DFT results

Compound  System  Method  Remark  Segregation energy ΔE_seg from a bulk Mo substitutional site (negative if bound) [eV]
Mg at the Σ13 (510)[001] symmetric tilt grain boundary in bcc Mo  substituting on the most compressed Mo site, one solute atom per 0.76 nm²  DFT (r2SCAN)  this method missed its lab check  0.09